At the r2SCAN+rVV10//rev-vdW-DF2 level, N2O* → N2* + O* on Cp-precovered Ir(111) (1.9 Cp/nm²) (slab cell with a surface area of 1.61 nm²) (remark: the same calculation in rev-vdW-DF2 missed its lab check on clean surfaces' barriers; the layer has a lower arrangement that the search missed; counts from the reactant's rearranged layer; the top may be too high, as its layer is in a higher form than the reactant's) shows an activation energy of the reverse reaction from the separately adsorbed products of 2.37 eV and an E_a,app (from the gas-phase reactant) of -0.89 eV.

At the rev-vdW-DF2 level, the dissociation of adsorbed CH3CH2I into adsorbed CH3CHI and H on Ru(0001) with 1.3 preadsorbed ethylbenzene molecules per nm² (1.59 nm² cell, PhEt: ethylbenzene) (remark: this method missed its lab check on clean surfaces' barriers; an adsorbed state may be short-lived; further bonds break past the saddle; the top lies below the separated reactants or products) shows an activation energy of the reverse reaction from the separately adsorbed products of -0.43 eV.

At the RPBE//rev-vdW-DF2 level, Si3H8* → SiH3SiHSiH3* + H* over Ni/Si-terminated NiSi(111) carrying 1.9 dmap/nm² (1.54 nm² cell, dmap: 1-dimethylamino-2-propoxide) (remark: the layer rearranges into a lower form than its reference; the layer has a lower arrangement that the search missed) shows an activation energy of the reverse reaction from the separately adsorbed products of 1.33 eV.

According to rev-vdW-DF2, the reaction O2* → 2 O* on Rh(111) precovered with 9.9 O per nm² (1.01 nm² cell) (remark: this method missed its lab check on clean surfaces' barriers; the layer rearranges into a higher form than its reference, and a lower one may exist; the search may have missed a lower arrangement of the layer) has an activation energy of the reverse reaction from the separately adsorbed products of 2.23 eV.

According to optB88-vdW//rev-vdW-DF2, AlH(CH3)2* → Al(CH3)2* + H* on Cl-precovered, Al-terminated Al3Ti(110) (10.0 Cl/nm²) (slab cell with a surface area of 1.4 nm²) (remark: the same calculation in rev-vdW-DF2 missed its lab check on clean surfaces' barriers; the surface itself rearranges; the layer rearranges into a lower form than its reference; an adsorbed state may be short-lived; the layer has a lower arrangement that the search missed; the barrier may be far too high, as the path may not begin at the reactant's lowest pose; the saddle has no imaginary mode on a rigid slab; may include a further rebuilding of the surface) has an activation energy of the reverse reaction from the separately adsorbed products of 0.80 eV.

At the RPBE//rev-vdW-DF2 level, the reaction SiH2I2* → SiHI2* + H* on Si-terminated Mo3Si(110) precovered with 8.9 Cl per nm² (1.35 nm² cell) (remark: the surface itself rearranges; the barrier may be too high, as the path starts above the reactants' lowest state; the layer rearranges into a higher form than its reference, and a lower one may exist) shows an activation energy of the reverse reaction from the separately adsorbed products of 2.55 eV.

At the optB88-vdW//rev-vdW-DF2 level, SiHCl3(ads) → SiHCl2(ads) + Cl(ads) on Si-terminated tetragonal MoSi2(112), (CH3)3CN-precovered at 2.4 nm⁻² (slab cell with a surface area of 1.65 nm²) (remark: the same calculation in rev-vdW-DF2 missed its lab check on clean surfaces' barriers; the layer rearranges into a higher form than its reference, and a lower one may exist; the barrier may be too low, as DFT didn't follow the whole path) shows an activation energy of the reverse reaction from the separately adsorbed products of 2.39 eV.

According to RPBE//rev-vdW-DF2, the reaction Si2H6* → 2 SiH3* on Si-terminated IrSi(011) (axes b < a < c) precovered with 5.1 F per nm² (slab cell with a surface area of 1.57 nm²) (remark: only an estimate, as no saddle converged; further bonds break past the saddle) has an activation energy of the reverse reaction from the separately adsorbed products of 2.74 eV.